DFT results

According to rev-vdW-DF2//r2SCAN+rVV10, Zr(NMe2)4 adsorbed on hydroxylated monoclinic HfO2(-111), with 2.3 terminal OH and 2.3 bridging OH per nm² (coverage 0.76 per nm², reacted: split into ZrC6H18N3 (on Hf and O) and C2H7N (with H from the surface, unbound), 1 Zr-N bond opened) (remark: not checked against measurements; other products may be lower) has a reactive adsorption energy from the gas (negative if exothermic) of -3.48 eV.
At the RPBE//r2SCAN+rVV10 level, the reaction O-Hf(MeCp)2(OMe)* + H2O → O-Hf(MeCp)(OH)(OMe)* + MeCpH (co-reactant's ligand exchange; following O-H* + Hf(MeCp)2Me(OMe) → O-Hf(MeCp)2(OMe)* + CH4; the grafted Hf is bonded to one O of the surface) on hydroxylated α-cristobalite SiO2(101) with 4.9 single silanols per nm² (1.63 nm² slab cell) (remark: not checked against measurements) shows an adsorption energy before reaction (negative if bound) of -0.36 eV, a reaction energy (from the separated reactants to the separated products) of -0.75 eV, a reaction energy (from the separated reactants to the separated products, at the best site found) of -1.08 eV, a reaction energy (from the separated reactants to the adsorbed products, before desorption) of -0.56 eV and a desorption energy of the gaseous product of -0.19 eV.
At the r2SCAN on r2SCAN+rVV10 geometries level, a C atom (bonded to 2 H, O and C) of intact adsorbed EtOH on bare Mo(110) surface (adsorbate coverage of 0.89 per nm²) shows a Bader charge of C (ground state) of 0.38 e, a Bader charge of C (with the core hole, counting its charge) of -0.68 e and an adsorbate's gain of Bader electrons with the core hole (which overstates the charge transfer) of 0.55.
At the r2SCAN on HSE06 geometries level, a substitutional Mg impurity at the Si site in β-Si3N4 (charge -1, spin 1/2, about Cs symmetry, nucleus: N with 2 Si at 1.74 Å and 1 Mg at 2.01 Å, with the most spin) (remark: in a test radical the isotropic part was over 25% off the all-electron value) shows an isotropic ¹⁴N hyperfine coupling a of 42.7 MHz and an axial ¹⁴N hyperfine coupling b (A∥ = a + 2b) of 33.9 MHz.
According to rev-vdW-DF2//r2SCAN+rVV10, the reaction Hf(OtBu)4 → C16H35HfO4* + H* (by C-H scission; Hf(OtBu)4 = tetrakis(tert-butoxo)hafnium) at a full inhibitor layer of pyridine (bound by pyridine → C5H4N* + ½ H2; 4.7 per nm²) on pristine Cu(111) (lateral cell area: 1.48 nm²) (remark: not checked against measurements; a higher saddle may lie on the way; the inhibitors move aside, over an unknown barrier) has a transition-state energy (relative to the separated reactants) of 2.71 eV, an activation barrier (from the adsorbed state) of 3.44 eV and a shift of the transition-state energy by the inhibitor (inhibited less uninhibited surface, each at its best site) of 2.25 eV.
At the PBE0-D3(BJ)/SMD//B3LYP-D4 level, the aqueous cleavage of the Si-N bond of Si(NH2)2(OH)-NHSiH3 (a cluster model of silicon nitride) by HF (3 further explicit waters, etchant at 1 mol/L, associative path) (remark: this method missed its lab check; probably overstates the barrier, as another protonated group would leave first; ωB97M-V's Si-N barriers are far below those from measured etch rates) shows a Gibbs energy barrier at 25 °C (largest rise from the reactants or any minimum reached first) of 47.3 kJ/mol and a log10 of the Eyring rate per bond in s⁻¹ (25 °C, 1 mol/L of etchant) of 4.5.
At the binary-encounter-Bethe (BEB) theory on Hartree-Fock orbitals with an ωB97M-V threshold level, gaseous EtNH2 (name: ethylamine) (remark: not checked against measurements) shows an electron-impact ionization rate coefficient (Maxwellian electrons, kT = 2 eV) of 1.7e-16 m³/s, an electron-impact ionization rate coefficient (Maxwellian electrons, kT = 3 eV) of 1.4e-15 m³/s, an electron-impact ionization rate coefficient (Maxwellian electrons, kT = 5 eV) of 9.3e-15 m³/s and an electron-impact ionization rate coefficient (Maxwellian electrons, kT = 10 eV) of 5.2e-14 m³/s.
According to ωB97M-V/SMD//B3LYP-D4, the reaction CH3C(O)OOH + Si2H6 → CH3COOH + SiH3(OSiH3) in aqueous solution (solutes in molecular (undissociated) form, 1 M in pure water, implicit solvation only) (remark: checked against only a few measurements) has a Gibbs energy of reaction at 25 °C of -506.0 kJ/mol and an electronic energy of reaction of -512.0 kJ/mol.
According to r2SCAN, a substitutional N impurity at the O site in theta-Al2O3 [C2/m, no. 12] (lowest-energy configuration for each charge state) (remark: not checked against measurements) has a lowest principal value of the elastic dipole (positive if it expands the crystal) (charge -1, Fermi level at the valence band top) of 3.3 eV, a middle principal value of the elastic dipole (positive if it expands the crystal) (charge -1, Fermi level at the valence band top) of 4.5 eV and a highest principal value of the elastic dipole (positive if it expands the crystal) (charge -1, Fermi level at the valence band top) of 5.5 eV.
According to rev-vdW-DF2, interstitial nitrogen just below the aluminum-terminated (001) surface of θ-phase CuAl2 (N coverage 5.5 atoms/nm² (4 per cell), most weakly bound atom at its most stable subsurface site within 2.15 Å of the surface, the rest staying adsorbed) (remark: a whole plane shifted sideways, so it may depend on the slab's size) has a vibrational frequency of N in the fixed host (lowest of three modes) of 489 cm⁻¹, a vibrational frequency of N in the fixed host (middle of three modes) of 533 cm⁻¹ and a vibrational frequency of N in the fixed host (highest of three modes) of 580 cm⁻¹.
According to binary-encounter-Bethe (BEB) theory on Hartree-Fock orbitals with an ωB97M-V threshold, gaseous hfac (name: the neutral radical of the hexafluoroacetylacetonato ligand) (remark: not checked against measurements) has an electron-impact ionization rate coefficient (Maxwellian electrons, kT = 2 eV) of 5.4e-17 m³/s, an electron-impact ionization rate coefficient (Maxwellian electrons, kT = 3 eV) of 6.6e-16 m³/s, an electron-impact ionization rate coefficient (Maxwellian electrons, kT = 5 eV) of 6.7e-15 m³/s and an electron-impact ionization rate coefficient (Maxwellian electrons, kT = 10 eV) of 5.4e-14 m³/s.
According to RPBE-D3//r2SCAN+rVV10, Hf(OMe)4 adsorbed on diamond(100)-(2×1), with one H on each dimer atom (coverage 0.99 per nm², intact) (remark: not checked against measurements; counts from the monomer, though the vapour can be largely dimers) has an adsorption energy (negative if bound) of -0.56 eV.
According to DLPNO-CCSD(T)/CBS//B3LYP-D4 plus ωB97M-V/SMD solvation, the HF-promoted aqueous hydrolysis of the Si-Si bond of SiH(SiH3)2-SiH3 (Si cluster model) (3 additional explicit water molecules, 1 M etchant, direct pathway without adduct formation) (remark: this method missed its lab check; the change with temperature is unreliable) has a log10 of the Eyring rate per bond in s⁻¹ (80 °C, 1 mol/L of etchant) of -14.6.
At the r2SCAN level, an O atom (bonded to 2 In and 2 Zn; 3.05 Å from the defect) (the lower in shift of 2 such) at an O vacancy (charge 0; the missing O was bonded to 1 In, 1 Ga and 2 Zn; nearest metals In at 1.5 Å, Zn at 2.2 Å, Zn at 2.3 Å, Ga at 2.7 Å and Zn at 3.5 Å) in non-crystalline In–Ga–Zn oxide with [In]:[Ga]:[Zn] = 1:1:2 (remark: not checked against measurements; a learned potential made the glass; with the core hole its sign may differ) shows an initial-state O 1s binding-energy shift (relative to its element's mean in the defect-free film) of 0.12 eV and an initial-state O 1s binding-energy shift (relative to the same atom without the defect) of -0.34 eV.
According to r2SCAN, an In atom (bonded to 6 O; 3.69 Å from the defect) at an O vacancy (charge 0; the missing O was bonded to 2 In and 1 Ga; nearest metals Ga at 1.4 Å, In at 1.8 Å, In at 2.3 Å, Zn at 2.7 Å and Zn at 3.4 Å) in non-crystalline In–Ga–Zn oxide with [In]:[Ga]:[Zn] = 4:2:3 (remark: not checked against measurements; a learned potential made the glass; with the core hole its sign may differ) has an initial-state In 1s binding-energy shift (relative to its element's mean in the defect-free film) of 0.03 eV and an initial-state In 1s binding-energy shift (relative to the same atom without the defect) of -0.03 eV.
At the HSE06 ΔSCF on r2SCAN+rVV10 geometries level, a surface O atom (bonded to 2 H and Zr; donating an H bond to O; level with the surface's top heavy atom; one of 3 alike) of (-111)-oriented monoclinic ZrO2 with a hydroxylated surface holding 2.3 terminal OH, 2.3 bridged OH and 2.3 H2O per square nanometre (remark: its lab check passed, but had no case like this) shows a core-level O 1s binding energy (from the vacuum level, calibrated to one measured line) of 537.94 eV and a core-level O 1s binding-energy shift (relative to the substrate's own line) of 3.44 eV.
At the a collision-limit estimate on ωB97M-V//PBE0-D3(BJ) level, the gas-phase reaction [AlH2(OtBu)]2 → 2 AlH2(OtBu) (remark: not checked against measurements) shows a log10 of an upper bound on the high-pressure rate constant in s⁻¹ (200 °C) of -7.8, a log10 of an upper bound on the high-pressure rate constant in s⁻¹ (300 °C) of -2.8 and a log10 of an upper bound on the high-pressure rate constant in s⁻¹ (400 °C) of 0.7.
At the scalar-relativistic PBE0 level, an isolated neutral Ga–In atom pair (pair energy minus the sum of the isolated-atom energies, lowest state found) (remark: not checked against measurements) shows an interaction energy (0.3 Å apart) of 9349.3 eV, an interaction energy (0.35 Å apart) of 6262.9 eV, an interaction energy (0.4 Å apart) of 4398.1 eV, an interaction energy (0.45 Å apart) of 3145.0 eV, an interaction energy (0.5 Å apart) of 2235.5 eV and an interaction energy (0.6 Å apart) of 1204.8 eV.
According to LAK on r2SCAN geometries, a Ga atom (bonded to 5 O at 1.83 to 2.12 Å) in amorphous InGaZnO4 of low density (4.75 g/cm³) (defect-free, quenched sample 6) (remark: such values missed their lab check; a learned potential made the glass) has a quadrupole coupling C_Q of ⁷¹Ga of -17.9 MHz.
At the ωB97M-V/SMD//B3LYP-D4 level, the aqueous cleavage of the Ge-O bond of GeCl3-OGeH3 (a cluster model of GeO2) by HF with H3O⁺ (3 further explicit waters, etchant at 1 mol/L, its parts already together, associative path) (remark: this method missed its lab check) shows a Gibbs energy barrier at 25 °C (largest rise from the reactants or any minimum reached first) of 47.3 kJ/mol and a log10 of the Eyring rate per bond in s⁻¹ (25 °C, 1 mol/L of preassociated etchant) of 4.5.
According to ωB97M-V//ωB97X-D3(BJ), the gas-phase dissociation InCl2(OEt)⁺ → InCl(OEt)⁺ + Cl (remark: not checked against measurements; the ion is at best metastable) has a dissociation energy at 0 K of 1.95 eV.
According to rev-vdW-DF2, CH3CH2CH* on N/Ti-terminated TiN(100) has a net Bader charge on the adsorbate of -0.13 e, a work function change on adsorption (one adsorbate per 1.07 nm²) of -0.16 eV and a highest harmonic wavenumber of the adsorbate of 3004 cm-1.
According to r2SCAN + T-matrix and Boltzmann transport, a substitutional Li impurity at the Ga site in zinc blende GaAs (N_defect = 1e20 cm^-3, charge state -2, free-carrier scattering omitted) (remark: this method missed its lab check on dopants that give free carriers; the defect's scattering is probably a little low; the change in the bonds probably reaches beyond the atoms calculated) has a lattice thermal conductivity at 300 K (free paths limited by boundaries to 20 nm) of 5.48 W/(m K), a lattice thermal conductivity at 300 K (free paths limited by boundaries to 100 nm) of 10.2 W/(m K) and a lattice thermal conductivity at 300 K (free paths limited by boundaries to 1000 nm) of 16.9 W/(m K).
At the r2SCAN+rVV10 level, Cr-substituted wurtzite AlN (33.3% cation-site substitution) (no applied stress, one SQS realization with cell contents Al32Cr16N48) (remark: not checked against measurements) shows a lattice constant a of 3.176 Å and a lattice constant c of 4.884 Å.